Computed values

Na5C2H3Cl5 in P2/m, #10 was studied in a fit to the RPA's screening (on r²SCAN's bands), where its screening wavenumber equals 1.26 Å⁻¹.